Calculated properties

1. wadsleyite (Mg2SiO4), Na(Mg) (site 1 of 3), 1 in every 8 substituted: r²SCAN net spin magnetisation per cell 1 μB, largest atomic spin magnetic moment 0.265 μB
2. Mn2CoO6, Fe substituting for Mn in a sheet, 25% Fe: HSE03 (remark: not the ground state; doubtful: the cells may be in different spin or electronic states, so their differences needn't come from the stated change) net spin magnetisation per cell 11 μB
3. triclinic CuB2SnO6 [#2], S(O) (site 1 of 3), 1 in every 18 substituted: GGA-PBEsol net spin magnetisation per cell 2.999 μB, largest atomic spin magnetic moment 0.643 μB
4. tetragonal ScMnAsO [#129], Hf(Sc), 1 in every 8 substituted: AM05 (remark: doubtful) net spin magnetisation per cell 12.1 μB